First-principles data

With ωB97M-V//PBE0-D3(BJ), we obtain for the gas-phase reaction SeH(iPr) → SeH2 + propene (remark: not checked against measurements) a ΔH‡_298K for a single step of 249.9 kJ/mol, a Gibbs free energy of activation at 298 K and 1 bar (one step) of 248 kJ/mol, a Gibbs free energy of activation at 500 K and 1 bar (one step) of 246 kJ/mol and a Gibbs free energy of activation at 700 K and 1 bar (one step) of 245 kJ/mol.
With r2SCAN-D4//ωB97X-D3(BJ), we obtain for the gas-phase reaction Si(CH3)3(OCH3) + cyclo[OSiH2OSiH2] → Si(CH3)3(OSiH2OSiH2OCH3) (second reactant: a molecular model of a siloxane ring of two Si; surface modeled: silica) (remark: not checked against measurements) a ΔH‡(298 K) relative to separated reactants on the singlet surface of 25.1 kJ/mol.
With PW6B95-D3(BJ)//ωB97X-D3(BJ), we obtain for the vapor-phase conversion of SiCl(CH₃)₃ and BH₃ into SiH(CH₃)₃ and BH₂Cl by exchange of ligands (remark: not checked against measurements) a ΔH‡(298 K) relative to separated reactants on the singlet surface of 37.5 kJ/mol.
With ωB97M(2)//PBE0-D3(BJ), we obtain for the gas-phase reaction RuCp(allyl)(CO) + H2 → Ru(allyl)H(CO) + CpH (remark: not checked against measurements; the saddle lies below the separated products; oxidative addition wasn't searched) an enthalpy of activation, ΔH‡, at T = 298 K for a single step, with separated reactants as the zero of enthalpy of 213.2 kJ/mol.
With ωB97M-V//ωB97X-D3(BJ), we obtain for the gas-phase silylation reaction SiH₃Cl + SiH₄ → Si₂H₆ + HCl (remark: not checked against measurements) a ΔH‡(298 K) relative to separated reactants on the singlet surface of 245.3 kJ/mol.
Calculations on the gas-phase reaction Ta(NEtMe)5 + HF → TaF(NEtMe)4 + HNEtMe with ωB97M(2)//PBE0-D3(BJ) (remark: not checked against measurements; the reactants first form a complex; the barrier from the reactants' complex may be much higher) yield an enthalpy of activation, ΔH‡, at T = 298 K for a single step, with separated reactants as the zero of enthalpy of -20.4 kJ/mol.
Calculations on the gas-phase oxidative addition RhCp(CO) + CH3OH → RhH(CH3O)Cp(CO) with ωB97M-V//ωB97X-D3(BJ) (remark: this method missed its lab check on activation energies) yield a ΔH‡(298 K) relative to separated reactants on the singlet surface of 11.0 kJ/mol.
Calculations on the gas-phase reaction Ta(NtBu)(NMe2)3 + H2O → Ta(NtBu)(NMe2)2(OH) + HNMe2 with PBE0-D3(BJ) (remark: not checked against measurements; the reactants first form a complex; the barrier from the reactants' complex may be much higher) yield an enthalpy of activation, ΔH‡, at T = 298 K for a single step, with separated reactants as the zero of enthalpy of -11.8 kJ/mol and a single-step activation entropy from isolated reactants at T = 298 K, p = 1 bar of -155 J/(mol K).
With CCSD(T)//PBE0-D3(BJ), we obtain for the gas-phase reaction Ga(iBu)3 → GaH(iBu)2 + Me2C=CH2 (remark: the same calculation in ωB97M-V missed its lab check) a ΔH‡_298K for a single step of 127.4 kJ/mol.
With PBE0-D3(BJ)//ωB97M-V, we obtain for the gas-phase reaction Zr(vinyl)4 → ZrH(vinyl)3 + C2H2 (remark: not checked against measurements; the saddle lies below the separated products) a ΔH‡_298K for a single step of 164.0 kJ/mol.
With ωB97M-V, we obtain for the gas-phase reaction NiCl2 + H2 → NiHCl + HCl (remark: not checked against measurements; the saddle lies below the separated products; oxidative addition wasn't searched) an enthalpy of activation, ΔH‡, at T = 298 K for a single step, with separated reactants as the zero of enthalpy of 112.0 kJ/mol, a ΔG^‡ at 298 K, 1 bar for one step, referenced to isolated reactants of 138 kJ/mol, a ΔG^‡ at 500 K, 1 bar for one step, referenced to isolated reactants of 156 kJ/mol, a ΔG^‡ at 700 K, 1 bar for one step, referenced to isolated reactants of 175 kJ/mol and a single-step activation entropy from isolated reactants at T = 298 K, p = 1 bar of -86 J/(mol K).
Calculations on the gas-phase reaction TiCl4 + Si(CH3)(OSiH3)3 → Ti(CH3)Cl3 + SiCl(OSiH3)3 (second reactant: a molecular model of a methyl; surface modeled: a low-k organosilicate) with r2SCAN-D4//ωB97X-D3(BJ) (remark: not checked against measurements; another of the model's groups binds in the highest saddle, which may lie too low) yield a ΔH‡(298 K) relative to separated reactants on the singlet surface of 163.4 kJ/mol.
Calculations on the gas-phase reaction GeH3(NHMe) → GeH4 + HN=CH2 with CCSD(T)//PBE0-D3(BJ) (remark: not checked against measurements) yield a ΔH‡_298K for a single step of 349.2 kJ/mol.
With r2SCAN-D4//ωB97X-D3(BJ), we obtain for the gas-phase abstraction AlH(CH3)2 + Cl → AlH(CH2)(CH3) + HCl (remark: the same calculation in ωB97M-V missed its lab check on activation energies; the saddle lies below the separated products) an enthalpy of activation at 298 K (doublet pathway, from separated reactants) of -65.6 kJ/mol.
Calculations on the gas-phase reaction MoF₅ + HI → MoF₄I + HF with r2SCAN-D4//ωB97X-D3(BJ) (remark: the same calculation in ωB97M-V missed its lab check on activation energies) yield an enthalpy of activation at 298 K (doublet pathway, from separated reactants) of -1.3 kJ/mol.
Calculations on the gas-phase reaction HfCpCl3 + SiH3OH → Hf(OSiH3)CpCl2 + HCl (second reactant: a molecular model of a lone silanol, in its smallest model; surface modeled: silica) with PBE0-D3(BJ)//ωB97X-D3(BJ) (remark: not checked against measurements) yield a ΔH‡(298 K) relative to separated reactants on the singlet surface of 5.4 kJ/mol.